Within DFT-r2SCAN, Mg6In2Sn (space group #136) is found to have a bandgap calculated with spin–orbit coupling (SOC) of 0.00 eV. Au2Zn2Bi (space group #139) was studied in DFT-r2SCAN, where its CIE 1976 lightness equals 87, its colour parameter a* equals 1, its colour coordinate b* equals 0.00 and its chroma in the CIE L*a*b* colour space equals 1. TaV4Mn5 (space group #123) was studied in DFT-r2SCAN, where its d ln M/d ln V equals 1.83 and its bulk modulus (K) equals 104 GPa. Sc2ZrTiO (space group P4/mmm) was studied in DFT-r2SCAN, where its Re(ε) at 633 nm equals -1.7 and its imaginary permittivity ε″ at 633 nm equals 18. Within r2SCAN+U, RbPuO(AsO4) (space group C2/c) is found to have a net magnetization of 0.50 μB per atom. Sr2RuPdN (space group P4/mmm) was studied in DFT-r2SCAN, where its average Bader charge of Sr equals 1.36 e, its average Bader charge of Ru equals -0.17 e, its average Bader charge of Pd equals -1.16 e and its average Bader charge of N equals -1.40 e. Within DFT-r2SCAN, Na2US3 (space group #12) is found to have a magnetic polarization J of 0.17 T and a spin polarization ratio at the Fermi level of 100 %. NaLiReCl6 (space group #163) was studied in DFT-r2SCAN, where its average Bader charge of Na equals 0.90 e, its average Bader charge of Li equals 0.91 e, its average Bader charge of Re equals 1.85 e and its average Bader charge of Cl equals -0.61 e.